Computed values

r2SCAN predicts that Ir3Ga (space group I4/mmm, no. 139) has a number of 5d electrons per iridium atom in filled states of 7.9, a band center ε_5d − EF of occupied Ir states of -3.59 eV, a number of 4s electrons per gallium atom in filled states of 1.2, a band center ε_4s − EF of occupied Ga states of -8.16 eV, a number of 4p electrons per gallium atom in filled states of 2.3 and a band center ε_4p − EF of occupied Ga states of -5.13 eV.